DFT results

barium monoxide (BaO) [#220]; an optimally tuned hybrid (PBE-based, with a spin-orbit correction); calculated band gap indirectness (E_dir − Eg) from the optimally tuned hybrid 0.00 eV
ferrous metasilicate (FeSiO3) [#15]; r2SCAN+U; magnetic moment 0.00 μB/atom
NiMnTi2N4 [#25]; DFT-r2SCAN; magnetic moment 0.00 μB/atom
Cu2WO6 [#2]; DFT-r2SCAN; formation energy per atom -1.23 eV atom⁻¹